Calculated properties

Mg₃Co₂O₇ (space group P2/c) was studied in r2SCAN meta-GGA, where its ΔEf equals -1.89 eV per atom.
Within r2SCANh, Nb₃Sb₂Te₅ (space group Pm3̄m) is found to have a ΔEf of -0.51 eV per atom.
LiLa₄CoO₈ (space group Cmmm) was studied in r2SCAN meta-GGA, where its ΔEf equals -3.14 eV per atom.
When CaSeO4 (phase not stated) is measured, the formation enthalpy is -265.25 kcal/mol (298 K). monazite-type calcium selenate was studied in r2SCAN meta-GGA, where its ΔEf equals -1.81 eV per atom.
Sr₆Mn₃FeO₁₄ (space group Amm2) was studied in r2SCAN meta-GGA, where its ΔEf equals -2.63 eV per atom.
Hf20Ag3PbSn12 (space group P-31m) was studied in r2SCAN meta-GGA, where its ΔEf equals -0.37 eV per atom.
Within r2SCAN+rVV10, TiTaSe₄ (space group P2/m) is found to have a ΔEf of -1.12 eV per atom.
Within DFT (PBEsol), Nb₂AlC MAX phase is found to have a ΔEf of -0.58 eV per atom.
Within r2SCAN meta-GGA, Ru₄Ir₅ (space group I4/mmm) is found to have a ΔEf of -0.03 eV per atom.
Within DFT (PBEsol), Ba2PdGe3 (space group Fmmm) is found to have a ΔEf of -0.69 eV per atom.
Within r2SCAN meta-GGA, Sc2MoO6 (space group P321) is found to have a ΔEf of -3.07 eV per atom.
Within HSE06 hybrid DFT, layered lithium niobite is found to have a ΔEf of -2.49 eV per atom.
Zr₁₈B₃₆C (space group Cmmm) (no spin) was studied in r2SCAN meta-GGA, where its ΔEf equals -0.97 eV per atom.
MnHg8As7P8 (space group Cm) was studied in r2SCAN+rVV10, where its ΔEf equals 0.08 eV per atom.
SrAcIn2 (space group Fm-3m) was studied in r2SCAN meta-GGA, where its ΔEf equals -0.55 eV per atom.
Within r2SCAN meta-GGA, La₃Si (space group Pnma) is found to have a ΔEf of -0.45 eV per atom.
Sc2Ge2O7 (space group P-1) (no spin) was studied in r2SCAN+rVV10, where its ΔEf equals -2.75 eV per atom.
Within r2SCAN meta-GGA, ZrNi4In (space group F-43m) is found to have a ΔEf of -0.38 eV per atom.
Gd₂SiI₂ (space group R3̄m) was studied in r2SCAN meta-GGA, where its ΔEf equals -1.30 eV per atom.
Within HSEsol, chalcopyrite CdSiSb₂ is found to have a ΔEf of 0.02 eV per atom.
Sr₄GaSb (space group Pmn2₁) was studied in r2SCAN+rVV10, where its ΔEf equals -0.70 eV per atom.
Rh₅B₂ (space group C2/c) was studied in r2SCAN meta-GGA, where its ΔEf equals -0.23 eV per atom.
Er₆MnBi₂ (space group P6̄2m) was studied in r2SCAN+rVV10, where its ΔEf equals -0.56 eV per atom.
Within DFT-LDA, V₅SiC₂ (space group I4/mcm) is found to have a ΔEf of -0.63 eV per atom.